{"formula": "(0001) surface of wurtzite CoO bearing 5.7 bridging OH groups per square nanometre, representing cobalt native oxide", "case": "reaction C4H9S* + H2 → BuSH + H* at a full inhibitor layer of butanethiol (bound by BuSH + OH* → C4H9S* + H2O; 5.7 per nm²), 1.40 nm² surface unit cell, gas-phase pressure of 10 Pa", "xc": "transition-state theory on HSE06-D3(BJ)//r²SCAN+rVV10", "remark": "r2SCAN+rVV10 missed its lab check on layers' densities and losses; a higher saddle may lie on the way; an unconfirmed saddle; the reference surface relaxed to a lower form; the surface rearranged as it relaxed", "log10 of the net turnover frequency in s⁻¹ at 150 °C, neglecting competing reactions": -14.3, "log10 of the net turnover frequency in s⁻¹ at 250 °C, neglecting competing reactions": -10.7, "log10 of the net turnover frequency in s⁻¹ at 350 °C, neglecting competing reactions": -8.6, "log10 of the net turnover frequency in s⁻¹ at 450 °C, neglecting competing reactions": -7.1}
{"formula": "bare TiN(100) surface", "case": "reaction [C6H13BO2]* + Ru(tmm)(CO)3 → [C6H13BO2]Ru(tmm)(CO)2* + CO (Ru(tmm)(CO)3 = tricarbonyl(trimethylenemethane)ruthenium) at a full inhibitor layer of pinacolborane (bound by HBpin → HBpin*; 2.2 per nm²), 1.78 nm² surface unit cell, gas-phase pressure of 10 Pa", "xc": "transition-state theory on r²SCAN+rVV10", "remark": "not checked against measurements; a structure isn't fully relaxed; from a constrained structure, not a true saddle; other bonds change too; with estimated vibrations", "log10(ν / s⁻¹) of the reaction out of the adsorbed state at 250 °C": 11.3, "common logarithm of the forward reaction rate coefficient (per second, from the adsorbed state) at 250 °C": -25.1}
{"formula": "(NH2 + H)/Si(100)-(2×1) (1 NH2 and 1 H per dimer, all NH2 on the same side of the row)", "case": "reaction [C4H9S]* + Ru(EtCp)2 → EtCp* + [C4H9S]Ru(EtCp) (Ru(EtCp)2 = bis(ethylcyclopentadienyl)ruthenium) at a full inhibitor layer of butanethiol (bound by BuSH + NH2* → C4H9S* + NH3; 3.4 per nm²), less one molecule per cell,, in-plane cell area 1.18 nm²", "xc": "HSE06-D3(BJ)//r²SCAN+rVV10", "remark": "not checked against measurements; a higher saddle may lie on the way; crowded by its periodic images; from a constrained structure, not a true saddle", "Ea from the adsorbed state [eV]": 3.97}
{"formula": "amorphous HfO2 film surface with an areal OH density of 6.7/nm²", "case": "reaction O-H* + Hf(NMe2)4 → O-Hf(NMe2)3* + HNMe2 (Hf(NMe2)4 = tetrakis(dimethylamido)hafnium) at a full inhibitor layer of bis(dimethylamino)dimethylsilane (bound by SiMe2(NMe2)2 + H* → SiC4H12N* + C2H7N; 1.7 per nm²), 1.19 nm² surface unit cell, gas-phase pressure of 10 Pa", "xc": "transition-state theory on ωB97M-V//r²SCAN+rVV10", "remark": "not checked against measurements; from a constrained structure, not a true saddle; includes a rearrangement of the surface; one patch of a glass that a learned potential made; the top may be a constrained point on the way into the layer; with estimated vibrations", "log10 of the net turnover frequency in s⁻¹ at 150 °C, neglecting competing reactions": -5.5, "log10 of the net turnover frequency in s⁻¹ at 250 °C, neglecting competing reactions": -5.8, "log10 of the net turnover frequency in s⁻¹ at 350 °C, neglecting competing reactions": -5.9}
{"formula": "amorphous SiO2 film surface with an areal OH density of 4.1/nm²", "case": "reaction O-H* + HfCp(NMe2)3 → O-Hf(C5H5)(NMe2)2* + HNMe2 (HfCp(NMe2)3 = (cyclopentadienyl)tris(dimethylamido)hafnium) at a full inhibitor layer of CF3COOH (bound by CF3COOH + OH* → C2O2F3* + H2O; 3.4 per nm²), less one molecule per cell,, 1.45 nm² surface unit cell, gas-phase pressure of 10 Pa", "xc": "transition-state theory on r²SCAN+rVV10", "remark": "not checked against measurements; one patch of a glass that a learned potential made; the slab has a lower form; with estimated vibrations", "log10(ν / s⁻¹) of the reaction out of the adsorbed state at 250 °C": 11.6, "common logarithm of the forward reaction rate coefficient (per second, from the adsorbed state) at 250 °C": 12.5, "base-10 logarithm of the reverse rate coefficient in s⁻¹ at 250 °C": 11.2, "log10 of the reaction probability per surface collision at 250 °C": -0.3}
{"formula": "bare W(110) slab", "case": "reaction [C4H7O]* + MoF6 → F* + [C4H7O]MoF5* at a full inhibitor layer of butanal (bound by butanal → C4H7O* + ½ H2; 4.0 per nm²), 1.48 nm² surface unit cell, gas-phase pressure of 10 Pa", "xc": "transition-state theory on optB88-vdW//r²SCAN+rVV10", "remark": "not checked against measurements; from a constrained structure, not a true saddle; the top may be a constrained point on the way into the layer; with estimated vibrations", "base-10 logarithm of the reverse rate coefficient in s⁻¹ at 400 °C": 5.8}
{"formula": "O-precovered Ru(0001) (θ = 0.25 ML, hcp hollows, 2×2 structure)", "case": "reaction HfCl4 → HfCl3* + Cl* at a full inhibitor layer of (dimethylamino)trimethylsilane (bound by SiMe3(NMe2) → SiC3H9* + C2H6N*; 1.1 per nm²), less one molecule per cell,, in-plane cell area 1.76 nm²", "xc": "r²SCAN+rVV10", "remark": "not checked against measurements", "transition-state energy referenced to the reactants at infinite separation [eV]": -2.43, "Ea from the adsorbed state [eV]": 0.59, "increase in TS energy caused by the inhibitor, relative to the uninhibited surface, each at its best site [eV]": -0.12, "E(adsorbed products) − E(separated reactants) [eV]": -2.72}
{"formula": "surface product of (t-BuN)2Mo(NMe2)2 + O-H* → O-Mo(N-t-Bu)2(NMe2)* + NHMe2 on a-TiO2 with 4.1 OH sites per square nanometer", "case": "H2 adsorbed, 1.46 nm² surface unit cell, gas-phase pressure of 10 Pa", "xc": "transition-state theory on ωB97M-V//r²SCAN+rVV10", "remark": "not checked against measurements; one patch of a glass that a learned potential made; the precursor's own reaction is doubtful", "log₁₀ of the equilibrium fractional surface coverage of the undissociated molecule at 250 °C, reactions excluded": -7.8}